formula & functional & shortest bond from adsorbate Ni to surface Al [Å] & shortest bond from adsorbate C to surface Al [Å] & longest Ni-C bond length within the adsorbate [Å] & longest C-C bond length within the adsorbate [Å] \\
\hline
Ni(cyclo[CCHCHCHCH]) on the Al-terminated Ni$_2$Al$_3$(10$\bar{1}$1) surface & rev-vdW-DF2 & 2.32 & 1.99 & 2.17 & 1.45 \\